aqueous [Ru(HO2)2(H2O)4]²⁺, octahedral, triplet, ligand bound by 2 O, protonated at O ×2; ligand, in any protonation state: peroxide by ωB97M-V/SMD//B3LYP-D4 with no outer waters (remark: a ligand is largely a radical, so the oxidation state is only formal) -> IAO-derived charge on the ruthenium atom 1.48 e, mean q_IAO per HO2 ligand -0.18 e, IAO group charge averaged over the water ligands 0.22 e, most positive H atomic charge (IAO) 0.454 e, spin population at the Ru center 1.16